Simulation summary

When a Zn-on-Al substitution (ZnAl) in rhombohedral perovskite LAO (minimum-energy configuration at every charge state) is calculated with HSE06 (remark: rough, as the host's stress is far from linear; the supercell may bias an open shell's anisotropy; not checked against measurements), the (0/-1) charge transition level above the VBM at +1.5% hydrostatic volume change is 0.449 eV, the (0/-1) charge transition level above the VBM at +2% biaxial strain in the (001) plane is 0.438 eV, the (0/-1) charge transition level above the VBM at -1% strain under uniaxial stress along [100], most favorable defect orientation is 0.381 eV and the (0/-1) charge transition level above the VBM at +1% strain under uniaxial stress along [100], most favorable defect orientation is 0.418 eV.